Simulation summary

We ran r²SCAN+rVV10 on cubic RbF(100) grown on orthorhombic SrBi2Ta2O9(100) and found that its minimum atom–atom distance between film and substrate is 2.29 Å and its interfacial dipole energy is -2.91 eV.

When hexagonal Be(0001) grown on hexagonal Sc2O2S(0001) is calculated with r²SCAN+rVV10, the minimum atom–atom distance between film and substrate is 1.65 Å and the interfacial dipole energy is 1.70 eV.

When a trigonal SiO2(10-10)/tetragonal CuInSe2(101) junction is calculated with r²SCAN+rVV10 with HSE06 band edges, the valence band offset (SiO2 relative to CuInSe2) is -3.50 eV and the conduction band offset (SiO2 relative to CuInSe2) is 3.63 eV.

We ran r²SCAN+rVV10 on orthorhombic Ta5B6(010) grown on orthorhombic Nb3B4(001) and found that its minimum atom–atom distance between film and substrate is 2.35 Å.

When cubic YMg(100) grown on cubic MgIn2S4(100) is calculated with r²SCAN+rVV10, the minimum atom–atom distance between film and substrate is 2.51 Å and the interfacial dipole energy is -1.79 eV.

When an In0.4375Al0.5625As0.375Sb0.625/AlSb heterostructure, strained to GaSb (001) is calculated with HSE06+SOC, the conduction band offset (AlSb relative to In0.4375Al0.5625As0.375Sb0.625) is 0.342 eV, the valence band offset (In0.4375Al0.5625As0.375Sb0.625 relative to AlSb) is 0.0229 eV, the theoretical energy gap of In0.4375Al0.5625As0.375Sb0.625 is 1.09 eV and the theoretical energy gap of AlSb is 1.46 eV.

We ran r²SCAN+rVV10 with HSE06 band edges on Cu3Au(111) on SnO2-ended BaSnO3(001) (cubic perovskite structure) and found that its barrier height ΦBn is 0.221 eV.

When MnNi12Sb3 (P4/mmm, #123) is calculated with DFT (PBEsol), the density ρ is 9.70 g cm⁻³, the decomposition energy ΔEd (compound minus competing phases) is 10 meV atom⁻¹ and the electronic DOS g(EF) is 0.63 per eV per atom.

When Im-3m Ta(110) on Pmn21 AgCu2PS4(110) is calculated with r²SCAN+rVV10 with HSE06 band edges (remark: this method failed a lab check: a barrier's change between two metals on one substrate), the barrier height ΦBn is 1.81 eV and the barrier height ΦBp is 0.685 eV.

We ran r²SCAN+rVV10 with HSE06 band edges on a HfSe3/MoSi2N4 van der Waals heterostructure (remark: this method failed a lab check: barrier for holes) and found that its valence band offset (MoSi2N4 relative to HfSe3) is -0.303 eV.

When cubic ZnTe(110) grown on tetragonal Cu2ZnGeSe4(101) is calculated with r²SCAN+rVV10, the work of separation is 0.622 J/m^2, the minimum atom–atom distance between film and substrate is 2.42 Å and the interfacial dipole energy is -0.332 eV.

We ran r²SCAN+rVV10 on trigonal Ti2O(01-11) grown on tetragonal ZnSnAs2(110) (remark: this method failed a lab check: work of separation) and found that its work of separation is 1.90 J/m^2.

We ran r²SCAN+rVV10 on cubic CdSe(111)A grown on rhombohedral GeSb2Te4(0001) and found that its work of separation is 0.363 J/m^2, its minimum atom–atom distance between film and substrate is 3.19 Å and its interfacial dipole energy is 0.403 eV.

We ran r²SCAN+rVV10 on trigonal Si3N4(10-10) grown on hexagonal AgCoO2(0001), lattice match 2 and found that its work of separation is 1.72 J/m^2, its minimum atom–atom distance between film and substrate is 2.07 Å and its interfacial dipole energy is 0.745 eV.

When hexagonal Os(0001) grown on orthorhombic Cu2MgSiS4(010) is calculated with r²SCAN+rVV10 (remark: this method failed a lab check: work of separation), the work of separation is 1.60 J/m^2.

We ran r²SCAN+rVV10 with HSE06 band edges on cubic InP(111)A with a hexagonal Zr(0001) overlayer, lattice match 3 (remark: this method failed a lab check: a barrier's change between two metals on one substrate) and found that its barrier height ΦBn is 0.768 eV and its barrier height ΦBp is 0.614 eV.